Calculated properties

Q: What does r²SCAN+rVV10 give for a surface O atom (bonded to H and 2 Al; donating an H bond to O; 2.6 Å below the adsorbate-free surface's top heavy atom) beside intact adsorbed SiMeCl3 on a-Al2O3 with OH coverage of 7.2 nm⁻² (adsorbate coverage of 0.90 per nm²) (remark: one small patch, and a learned potential made the glass; the surface is metastable, as it has a lower form; at best metastable, as a reacted form is lower; a bond of the surface opens)?
A: The d(O–H) is 1.00 Å, the shortest O–Al bond is 1.77 Å, the maximum O–Al bond length is 1.78 Å and the H···O hydrogen-bond length (as donor) is 1.70 Å.

Q: What does B2GP-PLYP-D3(BJ)//ωB97X-D3(BJ) give for the gas-phase electron-impact dissociative ionization IrH2Cl + e⁻ → H⁺ + IrHCl + 2e⁻ (remark: not checked against measurements)?
A: The Eth (thermochemical, 0 K) is 16.66 eV.

Task: estimate the LDA on PBEsol geometries result for a random distribution of aluminum vacancies in titanium aluminide (TiAl) (P4/mmm, no. 123) (concentration 24% on the aluminum sublattice, 11.8 per 100 sites overall) (remark: the lattice partly rebuilt itself on relaxing; a cell changed shape, which a film might not allow).
Answer: N(EF) 0.98 states/(eV atom)

Task: estimate the r²SCAN on r²SCAN+rVV10 geometries result for an N atom (bonded to 2 N, and to Rh of the surface) of intact adsorbed benzotriazole on bare (111)-oriented rhodium surface (adsorbate coverage of 1.01 per nm²).
Answer: atoms-in-molecules (AIM) charge on N in the ground state -0.21 e, Bader charge of N with the core hole (hole charge included) -0.42 e and adsorbate Bader electron gain in the core-hole state (overstates charge transfer) 0.91

Task: estimate the PBE0-D3(BJ)/SMD//B3LYP-D4 with 12 explicit outer waters result for the complex formation step NH3 + [Co(H2O)6]³⁺ ⇌ [Co(NH3)(H2O)5]³⁺ + H2O in aqueous medium (remark: the same calculation in ωB97M-V/SMD missed its lab check; the method's mean absolute error on like measurements is 2.2 log units).
Answer: log₁₀ K_bind (25 °C) 9.2

Q: What does r²SCAN give for a Zn atom (bonded to 4 O; 2.40 Å from the defect) at an O vacancy (charge 0; the missing O was bonded to 1 In and 3 Zn; nearest metals Zn at 1.7 Å, In at 1.9 Å, Zn at 2.1 Å, Zn at 2.4 Å and Zn at 3.2 Å) in amorphous In-Zn oxide (In:Zn = 1:3) (remark: not checked against measurements; a learned potential made the glass; it may ionize in a larger cell; with the core hole its sign may differ)?
A: The Zn 1s BE shift (initial state only) vs. mean Zn BE of the defect-free film is 0.25 eV and the Zn 1s binding energy shift in the initial-state approximation, relative to the same atom without the defect is 0.52 eV.

Q: What does r²SCAN give for the (N_P + V_In) complex in indium phosphide (InP) (ground-state configuration in each charge state)?
A: The (3-/2-) level relative to the valence band maximum is 0.66 eV, the d(ET − EV)/dp, -2/-3 level is -18 meV/GPa and the pressure coefficient of EC − ε(-2/-3) is 103 meV/GPa.

Task: estimate the r²SCAN result for an O atom (bonded to 2 In and 1 Ga; to 2 In, 1 Ga and 1 Zn without the defect; 2.59 Å from the defect) at an O vacancy holding one H (charge -1; as H on metal; the missing O was bonded to 1 In, 2 Ga and 1 Zn; nearest metals Zn at 1.8 Å, Ga at 2.2 Å, Ga at 2.4 Å, In at 2.5 Å and Ga at 2.9 Å) in amorphous InGaZnO4 (remark: such values missed their lab check; a learned potential made the glass; it may ionize in a larger cell; metals trap two of the electrons, and in HSE06 such forms are almost never as stable as charge +1; includes a lasting rearrangement of the glass).
Answer: ¹⁷O quadrupolar coupling constant C_Q 6.00 MHz and quadrupole asymmetry parameter η 0.30

Q: What does r²SCAN give for a Zn vacancy near the interface of amorphous HfO2 on amorphous InGaZn4O7 (2.2 Å into the amorphous InGaZn4O7 from interface 1) (remark: one site in one model; the glass itself may hold the carrier; the defect moves or rebonds away from this site; includes a wider rearrangement of the stack; the same calculation in HSE06 missed its lab check)?
A: The trap energy ET − EV for the +1/-2 transition, with respect to the a-InGaZn4O7 valence band is 0.38 eV.

Task: estimate the HSE06-D3(BJ)//r²SCAN+rVV10 result for the reaction Ni* + 2 Cl* + iPrOH(g) → Ni vacancy + NiCl(OiPr)(g) + HCl(g) at a top Ni atom (originally bonded to 5 Cl) on NiCl2 (10-14) surface (surface area of 1.44 nm² per cell) (remark: r2SCAN+rVV10 missed its lab check on which materials etch).
Answer: overall energy of reaction per atom etched 3.97 eV

Q: What does HSE give for a Si dangling bond (backed by two Si and one O) near the interface of HfO2/SiO2 on Si(001) (0.5 Å into the Si from interface 4, the lower (001) face of Si against SiO2, total charge 0, reaction: Si-H + H2S → Si-SH + H2) (remark: one path at one site in one model; the products have a lower arrangement; not checked against measurements)?
A: The final-state energy EFS measured from the neutral passivated site and gas-phase H2S at infinite separation is 0.28 eV.

Task: estimate the LAK + Landauer transport result for the bcc Mo(110) / Y-terminated CrB-type YSi(010) junction (written bottom/top, 14:6 surface unit cells matched, mismatch strain up to 1.2%, each crystal twisted by 6° from the previous one (close-packed rows)) (remark: the same calculation in r2SCAN missed its lab check on sharp joins of pure metals; an idealized interface).
Answer: area-normalized resistance 3.82 fΩ m², electron reflection coefficient R (mean), bottom Mo side incidence 85.1 %, mean R for electrons entering the interface from the upper YSi 40.9 % and G/A (Landauer) 0.1649 ×10¹⁵ S/m²

Task: estimate the CCSD(T)//PBE0-D3(BJ) result for the gas-phase reaction ZrH(NMe2)3 → Zr(NMe2)3 + H (remark: not checked against measurements).
Answer: bond-breaking enthalpy at 298 K 324.7 kJ mol⁻¹

Task: estimate the optB88-vdW//r²SCAN+rVV10 result for the reaction BuSH → SBu* + H* (by S-H scission, on the surface's metal atoms; BuSH = butanethiol) on W(110), with half a layer of O in threefold hollows (2×1) (1.13 nm² cell) (remark: not checked against measurements).
Answer: reaction energy from the separated reactants to the adsorbed products, with the surface annealed -2.34 eV

Task: estimate the r²SCAN+rVV10//rev-vdW-DF2 result for the reaction iPr-amd* → CH3CH(CH2)NC(CH3)NCH(CH3)CH3* + H* on Al/Ni-terminated NiAl(110) (iPr-amd: N,N'-diisopropylacetamidinate) (remark: not checked against measurements).
Answer: ΔrE for separately adsorbed species 0.22 eV

Q: What does LAK on r²SCAN geometries give for an In atom (bonded to 6 O; 2.60 Å from the defect) at interstitial H (charge -1; as a hydroxyl; nearest metals In at 2.4 Å, In at 2.6 Å, In at 2.6 Å, Ga at 2.7 Å and In at 3.0 Å) in amorphous In-Ga-Zn-O (In:Ga:Zn = 5:1:3) (remark: such values missed their lab check, which had only other elements; a learned potential made the glass; the structure isn't a minimum in HSE06; it may ionize in a larger cell; metals trap two of the electrons, and in HSE06 such forms are almost never as stable as charge +1)?
A: The ¹¹⁵In quadrupole coupling C_Q (eQV_zz/h) is 194 MHz.

Q: What does PBEsol ΔSCF on HSE06 geometries give for an As atom (bonded to 4 Ga at 2.45 to 2.46 Å; 7.7 Å into the GaAs from the interface) in a stack of coherently strained In0.5Ga0.5P on GaAs(001) (remark: atoms' shifts narrowly missed their lab check; one small model of the interface; the alloy is an ordered stand-in)?
A: The As 3d core-level shift with respect to the mean binding energy in the GaAs interior is 0.00 eV, the As 3d BE shift due to initial-state effects, relative to the average BE inside the GaAs is 0.00 eV and the final-state contribution to the As 3d core-level shift relative to the mean line inside the GaAs is 0.00 eV.

Q: What does r²SCAN give for an O atom (bonded to 4 Zn; 3.64 Å from the defect) at an O vacancy holding one H (charge -1; as H on metal; the missing O was bonded to 1 Ga and 2 Zn; nearest metals Ga at 1.9 Å, Zn at 2.0 Å, Zn at 2.5 Å, Zn at 3.5 Å and Zn at 3.6 Å) in amorphous In-Ga-Zn-O (In:Ga:Zn = 1:1:4) (remark: such values missed their lab check; a learned potential made the glass; metals trap two of the electrons, and in HSE06 such forms are almost never as stable as charge +1; includes a lasting rearrangement of the glass)?
A: The ¹⁷O quadrupolar coupling constant C_Q is 2.81 MHz and the quadrupole asymmetry parameter η is 0.79.

Q: What does transition-state theory on r²SCAN+rVV10 give for the reaction BuSH → SBu* + H* (by S-H scission; BuSH = butanethiol) on Ge(100) (2×1) reconstructed surface with every dimer atom capped by one H (1.28 nm² supercell, gas pressure 10 Pa) (remark: this method missed its lab check on sticking probabilities)?
A: The Ea(from adsorbed state, 250 °C) in the Arrhenius rate law is 1.32 eV, the log₁₀ of the Arrhenius prefactor for the surface reaction starting from the adsorbed state, in s⁻¹, at 250 °C is 12.2, the common logarithm of the forward reaction rate coefficient (per second, from the adsorbed state) at 250 °C is -0.5, the log10 kr (reverse reaction, kr in s⁻¹) at 250 °C is -0.2 and the log10 of the forward turnover frequency in s⁻¹ at 250 °C, neglecting the reverse reaction is -10.0.

Q: What does PBEsol on r²SCAN+rVV10 geometries give for a Pca2_1 HfO2 (100) slab in vacuum (6 cation layers) (polar along c, each face carrying 1 H2O per 25 Å² surface cell) (remark: not checked against measurements; sensitive to the arrangement of H)?
A: The absolute electrostatic potential energy difference between the vacuum regions on either side of the slab is 0.00 eV.

Task: estimate the r²SCAN result for V_O with added S near the a-Al2O3/a-In3GaZn2O8 interface (0.4 Å from interface 1 on the amorphous In3GaZn2O8 side) (remark: one site in one model; a lower structure may be missing; the passivant doesn't stay bonded at the defect; includes a wider rearrangement of the stack; an unsure charge correction; not checked against measurements).
Answer: passivation reaction energy (negative if exothermic) exchanging atoms with orthorhombic S8 (Fermi level at mid-gap of amorphous In3GaZn2O8) 0.30 eV and passivation reaction energy ΔE (reactant H2S, product H2, negative if exothermic), EF at amorphous In3GaZn2O8 midgap 0.58 eV

Q: What does r²SCAN-D4//ωB97X-D3(BJ) give for the dissociative attachment process e + SiF2I2 → F + SiFI2⁻ in the gas phase (remark: not checked against measurements)?
A: The Eth (thermochemical, 0 K) is 3.37 eV.

Q: What does optB88-vdW//rev-vdW-DF2 give for (CH3)3CNH* → (CH3)3CN* + H* on the Si-terminated Mo5Si3(110) surface (remark: not checked against measurements)?
A: The ΔrE for separately adsorbed species is -0.30 eV.

Q: What does HSE06-D3(BJ)//r²SCAN+rVV10 give for the etch reaction HfF4(s) + Hhfac(g) → HfF3(hfac)(g) + HF(g) of HfF4 (bulk) (C2/c) (remark: only r2SCAN+rVV10 has a lab check's verdict)?
A: The overall energy of reaction per atom etched is 2.27 eV.